Calculated properties

Formula & Symmetry & System & lab value & Functional & Result \\
\hline
Ga4TeSeS2 & - & sheet, +2% biaxial strain in its plane & - & DFT-PBEsol & harmonic mean of the directional hole effective masses 0.212 m₀; E$_{strain}$ 6.216 meV per atom; mean in-plane 2D stress (positive = tensile) 1.682 N/m \\
K4BiNbCl12 & R-3m & - & - & PW91 & harmonic mean of the directional hole effective masses 2.255 m₀ \\
ZnSe & - & on the lattice of ZnS & unstrained ZnSe (phase not stated): electronic permittivity 5.9 (optical dielectric constant) & DFT-PBEsol & orientationally averaged electronic relative permittivity ε$_r$,∞ 7.169 \\
ordered Ge$_{0.2}$Si$_{0.8}$ & R3m & - & - & DFT-PBEsol & volume per atom 20.5 Å^3/atom \\
Ti$_2$Zr$_3$Ge$_3$ & P6$_3$/mcm & - & - & DFT-PBEsol & E$_f$ -0.89 eV/atom \\
Ga$_2$InBN$_4$ & Cm & at 10 GPa & - & LAK & electron effective mass m* 0.26 m₀ \\
Bi$_3$SbTe$_6$ & - & sheet & - & HSE06@PBE & ionisation energy 5.53 eV \\
Li4Au3Cu3Ge2 & Cm & +3.6% biaxial strain in the (010) plane, other dimensions held & - & DFT-PBE & computed bandgap energy 0.00 eV \\